Calculated properties

HSE06 hybrid DFT predicts that the H_i-Sn_Si associate in alpha-quartz silica (#154) (charge 0, spin 1/2, about C1 symmetry, nucleus: O with 2 Si at 1.62 Å, 2.97 Å from the atom with the most spin) has a smallest-magnitude principal value of the ¹⁷O hyperfine tensor of -47.4 MHz, an intermediate-magnitude principal value of the ¹⁷O hyperfine tensor of -47.6 MHz, a largest-magnitude principal value of the ¹⁷O hyperfine tensor of -67.8 MHz and a core correction A1c to the ¹⁷O Fermi-contact hyperfine coupling of 4.53 MHz.
HSE06 hybrid DFT predicts that Cu on Hf's site in monoclinic HfO2 (P21/c) (charge 0, spin 1/2, about C1 symmetry, nucleus: O with 1 Cu at 1.86 Å and 2 Hf at 2.13 to 2.17 Å, 2.77 Å from the atom with the most spin) (remark: a lower, rearranged state exists) has a smallest-magnitude principal value of the ¹⁷O hyperfine tensor of -2.18 MHz, an intermediate-magnitude principal value of the ¹⁷O hyperfine tensor of -2.78 MHz, a largest-magnitude principal value of the ¹⁷O hyperfine tensor of -15.4 MHz and a core correction A1c to the ¹⁷O Fermi-contact hyperfine coupling of 3.66 MHz.
HSE06 hybrid DFT predicts that the H_i-Va_Al associate in sapphire (alumina) (charge -1, spin 1/2, about C1 symmetry, nucleus: O with 4 Al at 1.86 to 2.08 Å, 2.29 Å from the atom with the most spin) has a smallest-magnitude principal value of the ¹⁷O hyperfine tensor of -9.12 MHz, an intermediate-magnitude principal value of the ¹⁷O hyperfine tensor of -9.32 MHz, a largest-magnitude principal value of the ¹⁷O hyperfine tensor of -84.7 MHz and a core correction A1c to the ¹⁷O Fermi-contact hyperfine coupling of 20.6 MHz.